Simulation summary

Ba3O9Ti2Zr in No. 38, at 12 GPa | PET-OMAD-S (machine-learned potential) | V/N: 12.4 Å³ per atom
Ca3Ga3Ge2Pd in No. 189, +2% equibiaxial strain in (0001) | v2-sregTM | density of states within about 0.2 eV of the Fermi energy: 0.304 states/eV per atom
HgK2SiTe4 in No. 125, P-42m ordered phase, 100% dissimilar pairs | DFT (PBEsol) | V/N: 32.1 Å³ per atom
BaCa2Zn2MgCd in R3m | LAK | computed energy gap: 0.00 eV
YPt2Sn2 in I4/mmm | DFT (PBEsol) | computed energy gap: 0.00 eV
MnCoGe in I4mm | PBEsol+DMFT | largest long-lived d-shell local moment in the paramagnetic state: 2.459 μ_B | largest instantaneous d-shell magnetic moment: 2.923 μ_B
Pt2SmZn2 in No. 123, +0.8% equibiaxial strain in (110) | r2SCAN meta-GGA | density of states within about 0.2 eV of the Fermi energy: 0.872 states/eV per atom | electron spin polarization in an energy window around EF: 59.80 % | average in-plane normal stress (+ tensile, − compressive): 0.986 GPa
Gd4PtHg2Ga in Pmmm | r2SCAN meta-GGA | computed energy gap: 0.00 eV
stannous selenide in No. 216 | DFT (PBEsol) | E_form: -0.12 eV/atom; vs measured: SnSe (Pnma): formation enthalpy -21.7 kcal/mol (298 K, hot-zone calorimetry)
C3H7NO2Se in No. 19 | MACE-MPA-0+D3(BJ) (machine-learned potential) | incompressibility: 25 GPa
I6MnRb2 in No. 225, fixed K2MnI6 cell | HSE06 hybrid DFT | net magnetization: 0.34 Bohr magnetons per atom
AsGeTa in No. 129 | PET-OMat-S (machine-learned potential) (remark: without LO-TO splitting) | highest optical phonon frequency at Γ: 253 cm^-1
bcc sulfur(VI) fluoride in No. 229, at 6 GPa | GW (G₀W₀@HSE06) | computed smallest direct gap: 13.41 eV
CdHgS3Zn in No. 156 | GW (G₀W₀@PBEsol) | computed energy gap: 1.03 eV
tetragonal CaTiO3 in I4/mcm, +1.5% uniaxial strain along [110], other dimensions held | DFT (PBEsol) | total energy per atom referenced to zero strain: 2.464 meV per atom | applied uniaxial stress (σ > 0 for tension): 4.660 GPa
InAlTe2 in I4/mcm, started as I4/mcm | r2SCAN meta-GGA | 50th-percentile optical transition energy: 3.627 eV